Simulation summary

| Formula | Case | Functional | Remark | Net spin on all the Ga atoms [electrons] | Net spin on all the Mg atoms [electrons] | Net spin on all the O atoms [electrons] |
|---|---|---|---|---|---|---|
| β-gallium oxide | Mg–Ga complex (Mg_{Ga}–Ga_{i}), charge +1, spin 1/2, on the Ga site with 6 O at a mean 2.00 Å, about C1 symmetry | HSE06 hybrid DFT | this charge is never the stable one | 0.51 | 0.00 | 0.49 |